Computed values

[r2SCAN with HSE06 band edges] rutile SnO2 (P42/mnm), P on Sn's site (remark: further charges may be stable): (+1/0) defect level below the bottom of the conduction band = 0.02 eV